First-principles data

When the reaction Si-C + H2S → Si-SH + H-C of one molecule with one Si-C bond in hydrogenated amorphous silicon carbon nitride (SiCN:H) with 39 at.% H (model composition Si36N22C28H54) (at one 1.89 Å bond picked for a low transition state and for a low product, with the attacked Si bonded to 1 H, 1 N and 2 C, and the leaving C to 1 H and 3 Si at angles of 90°, 110° and 146° to the bond, in the product) is calculated with r2SCAN+rVV10 (remark: the glass is a bond-switching model), the leaving-group distance d(Si–C_lg) at the attacked Si is 3.84 Å, the distance between the attacked Si and the S of the molecule is 2.17 Å, the r(S_mol···H_transferred) is 4.03 Å and the internuclear distance r from the migrating H to the leaving-group C is 1.10 Å.
When the reaction [C2H3O2]* + MoO2Br2 → Br* + [C2H3O2]MoO2Br at a full inhibitor layer of acetic acid (bound by AcOH + NH2* → C2H3O2* + NH3; 4.3 per nm²) on amorphous Si3N4 film surface with NH2 and NH site densities of 4.3 and 4.3 nm⁻², respectively (cell footprint 1.16 nm²) is calculated with rev-vdW-DF2//r2SCAN+rVV10 (remark: not checked against measurements; its edge-sharing tetrahedra may be unusually reactive; one patch of a glass that a learned potential made; the separated products may be too high; the slab has a lower form), the reaction energy to the fully separated products, referenced to the separated reactants is 0.55 eV.
We ran rev-vdW-DF2//r2SCAN+rVV10 on MoO2Cl2 adsorbed on a full inhibitor layer of tris(dimethylamino)(methyl)silane (bound by SiMe(NMe2)3 + H* → SiC5H15N2* + C2H7N; 1.4 per nm²), less one molecule per cell, on amorphous SiO2 with 4.1×10¹⁴ OH/cm² (cell footprint 1.45 nm²) (remark: not checked against measurements; one patch of a glass that a learned potential made; the slab has a lower form) and found that its molecular adsorption energy, E(surface + molecule) − E(surface) − E(molecule) is -0.67 eV.
When the reaction Ru(tmm)(CO)3* → Ru(CO)3* + tmm* on Ru(0001) precovered with 10.1 H per nm² (1.59 nm² cell, tmm: trimethylenemethane) is calculated with harmonic transition-state theory on optB88-vdW//rev-vdW-DF2 (remark: the same calculation in rev-vdW-DF2 missed its lab check on clean surfaces' barriers; an adsorbed state may be short-lived; the search may have missed a lower arrangement of the layer; DFT didn't follow the whole path; may be too fast, as any rise to the separated fragments isn't counted), the log10 of the forward rate coefficient in s⁻¹ at 200 °C is 7.6, the log10 of the forward rate coefficient in s⁻¹ at 300 °C is 8.5 and the log10 of the forward rate coefficient in s⁻¹ at 400 °C is 9.1.
We ran B3LYP-D4/C-PCM on the second transition state in the aqueous oxidation of the Si-Ge bond of SiH(OH)2-GeH3 (a cluster model of SiGe) by H2O2 (3 further explicit waters, etchant at 1 mol/L, multistep oxidation; at this point: 2 H transfers) and found that its silicon–germanium separation along the bond to the leaving group is 2.428 Å and its magnitude of the imaginary frequency ν‡ is 543 cm-1.
We ran r2SCAN on the H-C pair (H_i–C_i) in diamond cubic Si (space group Fd-3m) (charge -1, C1 symmetry, local vibrational mode: the 6th highest of 6) and found that its harmonic isotope shift ν(¹³C) − ν(¹²C) for substitution of the defect C atom is -3.5 cm-1.
We ran LAK on r2SCAN geometries on an O atom (bonded to 2 In, 1 Ga and 1 Zn; 3.58 Å from the defect) at interstitial H (charge -1; as a hydroxyl; nearest metals Zn at 2.4 Å, Ga at 2.5 Å, In at 2.5 Å, In at 2.8 Å and Ga at 3.2 Å) in low-density amorphous InGaZnO4 (5.53 g/cm³) (remark: such values missed their lab check; a learned potential made the glass; metals trap two of the electrons, and in HSE06 such forms are almost never as stable as charge +1; includes a lasting rearrangement of the glass; the sign means little, as η is near 1) and found that its C_Q(¹⁷O) is -2.00 MHz.
When an interstitial Cu atom in baddeleyite-type HfO2 (spin state with total moment 0 μB for defect charge +1 and 1 μB for defect charge 0) is calculated with r2SCAN + one-dimensional multiphonon theory with HSE06 coupling (remark: one charge is never the lowest (negative U); from an extrapolated curve; near or past the s-wave limit, so it only shows fast capture; such values missed their lab check badly, and real capture can be far faster), the electron capture cross section by direct multiphonon emission at 300 K for the defect in charge state +1 is 3.6e-14 cm².